Computed values

Li3RhH4 (#63), Pt substituting for Rh (Pt_{Rh}), 1 in every 8 substituted by PBEsol -> substitutional energy -0.30 eV
A15 Nb3Ge, Co substituting for Ge (Co_{Ge}), 1 in every 8 substituted by r²SCAN -> substitutional energy 1.53 eV
In2S3 (#167), As substituting for S (As_{S}), 1 in every 18 substituted by MACE-MPA-0 (machine-learned potential) -> substitutional energy 1.41 eV
In3Ga3SeTe5 (#8), Pb substituting for Ga (Pb_{Ga}) (site 2 of 3), 1 in every 9 substituted by rVV10 (remark: doubtful) -> substitutional energy 0.89 eV
L12 Ni3Ge, Nb substituting for Ge (Nb_{Ge}), 1 in every 8 substituted by optPBE-vdW (remark: doubtful: it includes the strain energy of another functional's geometry) -> substitutional energy -0.10 eV
In3GaP2As2 (#160), Ge substituting for As (Ge_{As}) (site 3 of 4), 1 in every 12 substituted by PET-OMat-S (machine-learned potential) -> substitutional energy 1.14 eV
B2 TiRu, Y substituting for Ti (Y_{Ti}), 1 in every 16 substituted by MACE-MPA-0 (machine-learned potential) -> substitutional energy 1.96 eV
Be2GeSiP4 (#82), S substituting for P (S_{P}), 1 in every 16 substituted by OFR2 (remark: doubtful: it includes the strain energy of another functional's geometry) -> substitutional energy 0.35 eV
Pt5GaP (P4/mmm), Cd substituting for Ga, 1 in 4 by r2SCAN+SOC (remark: doubtful: it includes the strain energy of another functional's geometry) -> substitutional energy 0.45 eV
HfTiS2Se2 (#12), P substituting for S (P_{S}), 1 in every 12 substituted by SG4 (remark: doubtful: it includes the strain energy of another functional's geometry) -> substitutional energy 2.14 eV
hexagonal GaTe, Co substituting for Te (Co_{Te}), 1 in every 16 substituted by HSE06+D3(BJ) (remark: doubtful: it includes the strain energy of another functional's geometry) -> substitutional energy 3.20 eV
Pt3Ag4 (#146), Mg substituting for Ag (Mg_{Ag}) (site 1 of 2), 1 in every 16 substituted by PBEsol -> substitutional energy -1.59 eV